## La<sub>3</sub>ZnGa<sub>2</sub> in P-3m1
r2SCAN, from the Fermi surface results
mean plasma frequency: 2.90 eV